Simulation summary

formula; method; work per unit area to separate the interface into two free surfaces [J/m2]; shortest nearest-neighbour distance across the interface [Å]; interfacial dipole shift [eV]
film of hexagonal ZnO (11-20) on orthorhombic Bi₂TeO₆ (010); r2SCAN+rVV10; 2.22; 1.96; -0.860